Compound; Case; Theory; Remark; Reverse activation energy relative to the separately adsorbed products [eV]
dissociation of adsorbed N2H4 into adsorbed NH2NH and H on O-precovered Mo(110) (10.7 O atoms per nm²); supercell area of 1.12 nm²; rev-vdW-DF2; "this method missed its lab check on clean surfaces' barriers; the layer rearranges into a lower form than its reference; the layer has a lower arrangement that the search missed; the barrier may be too high, as the path starts above the reactants' lowest state"; 1.81